Compound  Symmetry  Functional  Remark  Energy difference ΔE with respect to the wurtzite phase [meV/atom]
rhombohedral ZnTe (zinc telluride)  R3m  DFT-r2SCAN  -  -5.32
hexagonal CdS (cadmium sulfide)  P6₃/mmc  DFT-PBE  -  182.3
beta-beryllium oxide  -  DFT (LDA)  -  24.54
3C-SiC  F-43m  rSCAN  doubtful: it includes the strain energy of another functional's geometry  -3.72
zinc-blende CdTe  F-43m  BLYP  -  -1.50
B3 zinc oxide  -  DFT (LDA)  -  5.16
B1 cadmium selenide  -  DFT (LDA)  doubtful: it includes the strain energy of another functional's geometry  86.99
orthorhombic BN (boron nitride)  Fmm2  rev-vdW-DF2  -  -14.21
zinc-blende ZnSe  F-43m  revPBE  doubtful: it includes the strain energy of another functional's geometry  -1.47